{"compound": "IrCo6Ni", "space_group": "P-6m2", "system": "O_i^{×} center, simulation box of 24 atoms", "method": "HSE06", "remark": "doubtful: the run may have ended in a false, metastable or unconverged electronic or spin state", "electronic DOS in a window of about ±0.4 eV centered on the Fermi energy [states/eV per atom]": 0.289, "electron spin polarization in an energy window around E_F [%]": -32.66, "net magnetic moment of the simulation cell (spin only) [Bohr magnetons]": 39.58, "maximum atom-resolved spin moment [Bohr magnetons]": 2.126}
{"compound": "ZrTa3C4", "space_group": "Pmmm", "system": "Ti_Zr center, 1 out of 4", "method": "HSE06", "electronic DOS in a window of about ±0.4 eV centered on the Fermi energy [states/eV per atom]": 0.283}